r²SCAN+U+rVV10 run on Mo3Ni2O8 in P63mc finished: D_calc = 6.29 g/cm³, ΔE vs. competing phases = 130 meV atom⁻¹
HSEsol run on AuBaAs in P63/mmc finished: net spin moment = 0.00 μ_B/atom